the reaction Rh(CH2CHCH2)(CO)2* → Rh(CH2CHCH2)(CO)* + CO* on Si-terminated MnP-type RhSi(011) (axes b < a < c) precovered with 7.6 I per nm² (slab area 1.58 × 10⁻¹⁴ cm² per cell) was studied in r²SCAN+rVV10//rev-vdW-DF2 (remark: the same calculation in rev-vdW-DF2 missed its lab check on clean surfaces' barriers; an adsorbed state may be short-lived), where its intrinsic activation energy of the surface step, from the adsorbed reactant equals 1.19 eV.

Mo((CH3)3CN)2(N(CH3)2)2 adsorbed on Si-terminated tetragonal MoSi2(112) precovered with 4.8 Cl per nm² (slab area 1.65 × 10⁻¹⁴ cm² per cell) was studied in rev-vdW-DF2 (remark: the surface itself rearranges; the layer rearranges into a higher form than its reference, and a lower one may exist), where its shortest bond between an Mo atom of the adsorbate and an Mo atom of the surface equals 3.44 Å, its shortest N–Si bond length between adsorbate and surface equals 1.87 Å, its longest intra-adsorbate C-C bond length equals 1.54 Å, its largest Mo-N bond length inside the adsorbate equals 2.28 Å and its largest C-N bond length inside the adsorbate equals 1.49 Å.

Within harmonic transition-state theory on RPBE//rev-vdW-DF2, the elementary step Rh(cyclo[C(CHCH3)CHCHCHCH])(COD)* → Rh(COD)* + cyclo[C(CHCH3)CHCHCHCH]* over Rh(211) (cod: 1,5-cyclooctadiene) (remark: a bond is so stretched that an adsorbate may be little more than its pieces; an adsorbate's ring lies on the surface, and has nearly left its metal) is found to have a log10 kf(200 °C) in s⁻¹ of 10.0, a log10 kf(300 °C) in s⁻¹ of 10.4 and a log10 kf(400 °C) in s⁻¹ of 10.7.

Within r²SCAN, a Zn atom (bonded to 5 O at 1.88 to 2.36 Å) in amorphous oxide of Ga and Zn in the atomic ratio 1:5 (pristine structure from quench run 4) (remark: such values missed their lab check; a learned potential made the glass) is found to have a ⁶⁷Zn C_Q of -39.0 MHz and an EFG tensor asymmetry of 0.61.

tungsten diselenide (WSe2) in P63/mmc, #194 (2H polytype, pure shear stress on the (0001) plane in the [1-100] direction) was studied in optB88-vdW (remark: the same calculation in r2SCAN+rVV10 missed its lab check), where its ideal shear strength τ_max (first peak of true stress vs. strain) equals 0.42 GPa.

SiH2I2(ads) → SiH2I(ads) + I(ads) over Si-precovered (14.4 per nm²) Ru/Si-terminated RuSi(110) of the CsCl type (slab area 0.97 × 10⁻¹⁴ cm² per cell) was studied in rev-vdW-DF2 (remark: this method missed its lab check on clean surfaces' barriers; the surface itself rearranges), where its reverse reaction barrier with respect to separately adsorbed products equals 1.31 eV.

Within HSE06 ΔSCF on r²SCAN geometries, the (N_O–Ti_Ga) defect complex in beta-gallium oxide in C2/m, #12 (charge 0, on the O site with 3 Ga at 1.84 to 1.94 Å and the Ga site with 6 O at 1.94 to 2.07 Å, atom: N with 1 Ti at 1.80 Å and 2 Ga at 1.85 Å, part of the defect) (remark: such values missed their lab check) is found to have a N 1s core-level shift with respect to N_O in the -1 charge state of 0.52 eV.

The band of the O-H stretch of weakly hydrogen-bonded OH bonded to Si (2 modes per cell) at the reacting site before the step O-HfCl3* + HCOOH → O-HfCl2(O2CH)* + HCl (earlier: HfCl4 binds at O-H and loses Cl as HCl) on α-cristobalite SiO2(101) slab bearing 4.9 single silanols (≡Si-OH) per square nanometer of surface (computational cell 1.6 nm² in area) was studied in GGA-PBEsol (remark: such values missed their lab check in r2SCAN+rVV10), where its harmonic vibrational frequency (intensity-weighted average) equals 3598 cm⁻¹.

the gas-phase oxidative addition IrCl(CO)3 + CH4 → IrH(CH3)Cl(CO)3 was studied in PW6B95-D3(BJ)//ωB97X-D3(BJ) (remark: the same calculation in ωB97M-V missed its lab check on activation energies), where its enthalpy barrier at 298 K with respect to the free reactants on the singlet potential energy surface equals 155.7 kJ/mol.

gaseous GeF(hmds) (name: (bis(trimethylsilyl)amido)fluorogermanium) was studied in r²SCAN-D4//ωB97X-D3(BJ) (remark: not checked against measurements), where its VIE equals 8.65 eV, its adiabatic ionisation energy equals 8.12 eV, its E(neutral) − E(anion) with both at the neutral equilibrium geometry equals 0.36 eV, its adiabatic electron affinity equals 0.79 eV and its first VDE of the corresponding monoanion equals 1.32 eV.

An ordered monolayer of the silanetriol C2H8O3Si (O-H* + R-Si(OH)3 → O-Si(OH)2R* + H2O, R = ethyl) on 4H-SiC(0001) surface with 1 ML OH (one per outermost Si atom) (Γ = 3.49 molecules nm⁻², 2/cell) was studied in rev-vdW-DF2 (remark: this kind of calculation missed its lab check; on the hexagonally stacked one of this polytype's two terraces; the silanes aren't cross-linked), where its d_SAM (top uncoated-surface atom to top adsorbate atom, excl. H) equals 4.2 Å.

Within r²SCAN, an In atom (bonded to 6 O; 3.07 Å from the defect) at an O vacancy (charge +2; the missing O was bonded to 4 In; nearest metals In at 2.2 Å, In at 2.5 Å, In at 2.5 Å, In at 2.6 Å and In at 3.1 Å) in amorphous In-Ga-Zn-O (In:Ga:Zn = 4:1:1) (remark: not checked against measurements; a learned potential made the glass; without the cell's charged background, about 0.2 eV higher per unit of positive charge; with the core hole its sign may differ) is found to have an initial-state ΔBE(In 1s) vs. the In mean in the defect-free film of 0.47 eV and a defect-induced initial-state shift in the In 1s binding energy of the same atom of 0.13 eV.

Within RPBE, Ni at the Σ5 (310)[001] symmetric tilt grain boundary in fcc Al (one solute atom per 1.01 nm²) (remark: only its sign in r2SCAN was checked against measurements; may depend on the cell's size) is found to have a Rice-Wang strengthening energy per solute atom (positive = strengthening, negative = embrittling), solute in its most stable site on either fracture surface of 0.66 eV.

Within LC-ωPBE-D3(BJ)/SMD//B3LYP-D4, the aqueous cleavage of the Si-N bond of Si(NHSiH3)2F-NHSiH3 (a cluster model of silicon nitride) by water (helped by H2SO4) (3 further explicit waters, etchant at 1 mol/L, its parts already together, an alternative to the lowest path found, associative path) (remark: this method missed its lab check; rough, as a constrained structure stands in for a saddle; ωB97M-V's Si-N barriers are far below those from measured etch rates) is found to have a Gibbs free energy barrier at 25 °C (largest rise from the reactants or any preceding minimum) of 40.8 kJ/mol.

Within LAK on r²SCAN geometries, an O atom (bonded to 2 In and 1 Zn; to 2 In and 2 Zn without the defect; 2.67 Å from the defect) at an O vacancy holding two H (charge +2; as one H on metal and a hydroxyl; the missing O was bonded to 1 In, 1 Ga and 2 Zn; nearest metals Ga at 1.9 Å, Zn at 2.0 Å, In at 2.6 Å, Ga at 3.3 Å and Zn at 3.5 Å) in amorphous In-Ga-Zn oxide (In:Ga:Zn = 1:1:4) (remark: such values missed their lab check; a learned potential made the glass; the structure isn't a minimum in HSE06) is found to have a ¹⁷O quadrupole coupling C_Q (eQV_zz/h) of 4.83 MHz.

Within optB86b-vdW, AbBcA BaCcB-stacked bilayer Al2Te3 (α-In2Se3 structure) with the tetrahedral sides facing outward (stacking notation starts at the bottom, capitals mark anions) (remark: not checked against measurements) is found to have an electrostatic potential jump from the vacuum below to the vacuum above of 54.6 mV, an interlayer shear mode frequency in the rigid-layer approximation of 12.4 cm⁻¹, a layer-breathing mode (LBM) frequency for rigid layers of 21.2 cm⁻¹ and an interlayer electrostatic potential difference (top minus bottom, averaged over each layer's atoms) of 49.9 mV.

the gas-phase protolysis Rh(EtCp)(chd) + HCl → Rh(chd)Cl + EtCpH (EtCpH: 1-ethylcyclopentadiene, chd: 1,3-cyclohexadiene) was studied in PBE0-D3(BJ)//ωB97X-D3(BJ) (remark: the same calculation in ωB97M-V missed its lab check on activation energies; the saddle lies below the separated products), where its enthalpy barrier at 298 K with respect to the free reactants on the singlet potential energy surface equals 73.2 kJ/mol.

One impact of a neutral 25 eV F atom on Cl-terminated Si(100)-(2×1) (one Cl per dimer atom) (vertical incidence, aimed 0.1 Å from the highest Si, line passing 0.75 Å from an Cl at z = +1.9 Å and 0.10 Å from an Si at z = 0 (z up from the top), slab 0 K, depth below the host's top atom, negative above) was studied in r²SCAN molecular dynamics (remark: one trajectory, not a mean), where its potential energy change at 22.5 fs equals 0.68 eV, its potential energy change at 27.7 fs equals 0.43 eV, its potential energy change at 59.8 fs equals 5.53 eV, its potential energy change at 138.5 fs equals 13.59 eV, its potential energy change at 276.7 fs equals 9.61 eV and its potential energy change at 363.2 fs equals 8.93 eV.

Within r²SCAN with a full core hole, an O atom (of a hydroxyl; neighbours Zn at 2.01 Å (which has 4 O), Ga at 2.04 Å (5 O), Zn at 2.23 Å (5 O); H at 0.987 Å; 0.99 Å from the defect) at interstitial H (charge +1; as a hydroxyl; nearest metals In at 2.5 Å, Zn at 2.5 Å, Zn at 2.5 Å, Ga at 2.7 Å and Ga at 3.0 Å) in amorphous In-Ga-Zn-O (In:Ga:Zn = 3:1:2) (1 eV broadening applied, energy calibrant: measured ZnO peak) (remark: not checked against measurements; a learned potential made the glass) is found to have a cross section at the 1st of 3 maxima in the O K-edge NEXAFS spectrum of 1.20 Mb, an oxygen K-edge photoabsorption cross section at peak 2 of 3 of 1.15 Mb and a photoabsorption cross-section σ at the 3rd of 3 O K-edge peaks of 0.88 Mb.

Within HSE06, the point defect Mn_Si in disilicon dinitride oxide (Si2N2O) in Cmc21, #36 (charge 0, spin 3/2, about C1 symmetry, nucleus: Si with 1 O at 1.62 Å and 3 N at 1.72 to 1.73 Å, 2.97 Å from the atom with the most spin) (remark: the isotropic part lacks core polarization) is found to have a ²⁹Si Fermi contact term of -7.08 MHz and a silicon-29 dipolar hyperfine coupling constant (A∥ − A_iso)/2 of -0.87 MHz.

[Fe(C5H8NO4)(OH)(H2O)3]⁺ in aqueous solution (octahedral, sextet, ligand bound by 1 amine N and 1 carboxyl O, protonated at carboxyl O; ligand, in any protonation state: L-glutamate) was studied in ωB97M-V/SMD//B3LYP-D4 with no outer waters, where its E_HOMO equals -9.905 eV, its LUMO eigenvalue (state may have diffuse character) equals -0.993 eV, its Gibbs energy of solvation in a continuum solvent equals -374.5 kJ/mol and its electric dipole moment with respect to the center of mass equals 11.33 D.

Within binary-encounter-Bethe (BEB) theory on G0W0 levels//ωB97X-D3(BJ), gaseous CoCl(tmeda) (name: chloro(tetramethylethylenediamine)cobalt) (remark: not checked against measurements) is found to have a total electron-impact ionization cross section Q_ion(50 eV) of 29.1 Å², a total electron-impact ionization cross section Q_ion(70 eV) of 31.1 Å², a total electron-impact ionization cross section Q_ion(100 eV) of 30.8 Å², a total electron-impact ionization cross section Q_ion(200 eV) of 25.3 Å², a total electron-impact ionization cross section Q_ion(500 eV) of 15.4 Å² and a total electron-impact ionization cross section Q_ion(1000 eV) of 9.53 Å².

AlSb (F-43m) with Te on 3.12% of the Sb sites (5.4×10²⁰ cm⁻³) (periodic array of neutral dopants, at the undoped r2SCAN+rVV10 lattice, no spin-orbit coupling) was studied in HSE06 on r²SCAN geometries (remark: this method missed its lab check), where its calculated Eg(charged) − Eg(neutral) for the undoped host with as many extra electrons in jellium equals -0.023 eV.

Within harmonic transition-state theory on RPBE//rev-vdW-DF2, the reaction CH3CH2CH2CH2* → CH3CH2CH2CH* + H* on Sc/Si-terminated ScSi(010) (axes c < a < b) is found to have a log10 kf(200 °C) in s⁻¹ of -6.2, a log10 kf(300 °C) in s⁻¹ of -2.9, a log10 kf(400 °C) in s⁻¹ of -0.5 and a lg(k_rev/s⁻¹) at 300 °C, site-normalised, unit coverages of 5.1.